At the r²SCAN level, the neutral Hf vacancy in HfZrMo2Si2 (Pmc2_1, #26) (24-atom simulation cell) shows an average outward displacement of the defect's nearest neighbors of -0.048 Å and a maximum host-atom displacement Δr_max of 0.134 Å.
At the r²SCAN level, a neutral Cr vacancy (4-fold site) in Cr2F5 (C2/c) (28-atom cell) shows an average outward displacement of the defect's nearest neighbors of 0.329 Å and a maximum host-atom displacement Δr_max of 0.910 Å.
At the GGA-PBEsol level, a neutral Hg vacancy in Hg2SSe (P-4m2) (32-atom cell) shows an average outward displacement of the defect's nearest neighbors of -0.220 Å and a maximum host-atom displacement Δr_max of 0.320 Å.
At the GGA-PBEsol level, the neutral Y vacancy (site 1 of 2) in cubic Y2O3 (40-atom simulation cell) shows an average outward displacement of the defect's nearest neighbors of 0.241 Å and a maximum host-atom displacement Δr_max of 0.292 Å.
According to GGA-PBEsol, the neutral N vacancy in In2NP (P3m1, #156) (36-atom simulation cell) has an average outward displacement of the defect's nearest neighbors of -0.005 Å and a maximum host-atom displacement Δr_max of 0.650 Å.
According to GGA-PBE, a neutral Y-on-Sc antisite (site 3 of 4) in Y3Sc4InN8 (Pm, #6) (32-atom simulation cell) has an average outward displacement of the defect's nearest neighbors of 0.064 Å and a maximum host-atom displacement Δr_max of 0.089 Å.
According to PBE+D3(BJ), the neutral Te vacancy (site 2 of 6) in Sb2STe2 (P3m1, #156) (45-atom simulation cell) has an average outward displacement of the defect's nearest neighbors of -0.176 Å and a maximum host-atom displacement Δr_max of 0.324 Å.
According to GGA-PBEsol, the neutral Hf vacancy in HfTiSi2 (Pmn2_1, #31) (32-atom simulation cell) has an average outward displacement of the defect's nearest neighbors of -0.090 Å and a maximum host-atom displacement Δr_max of 0.133 Å.
According to PBE+D3(BJ), a neutral Se vacancy (site 1 of 2) in NbSe2 (P63/mmc) (36-atom cell) has an average outward displacement of the defect's nearest neighbors of 0.303 Å and a maximum host-atom displacement Δr_max of 0.349 Å.
According to GGA-PBEsol, a neutral F vacancy (site 1 of 3) in RbKMg2F6 (P4/mmm) (30-atom cell) has an average outward displacement of the defect's nearest neighbors of 0.005 Å and a maximum host-atom displacement Δr_max of 0.043 Å.
According to r²SCAN, a neutral In vacancy in In4SbP3 (P-43m) (32-atom cell) has an average outward displacement of the defect's nearest neighbors of -0.639 Å and a maximum host-atom displacement Δr_max of 2.286 Å.
At the GGA-PBEsol level, a neutral C vacancy in siderite (FeCO3) (R-3c) (30-atom cell) shows an average outward displacement of the defect's nearest neighbors of 0.307 Å and a maximum host-atom displacement Δr_max of 0.316 Å.
At the LDA level, a neutral N vacancy (next to 6 Sc) in Sc2AlN3 (C2/m) (36-atom cell) shows an average outward displacement of the defect's nearest neighbors of 0.059 Å and a maximum host-atom displacement Δr_max of 0.065 Å.
At the GGA-PBE level, the neutral Si vacancy (site 1 of 2) in HfZrSi2O8 (I-4m2, #119) (36-atom simulation cell) shows an average outward displacement of the defect's nearest neighbors of 0.076 Å and a maximum host-atom displacement Δr_max of 0.108 Å.
According to GGA-PBE, a neutral F vacancy in RbF (P63/mmc) (32-atom cell) has an average outward displacement of the defect's nearest neighbors of 0.111 Å and a maximum host-atom displacement Δr_max of 0.115 Å.
According to GGA-PBEsol, the neutral Ge vacancy in CeMn2Ge2 (I4/mmm, #139) (25-atom simulation cell) has an average outward displacement of the defect's nearest neighbors of -0.076 Å and a maximum host-atom displacement Δr_max of 0.085 Å.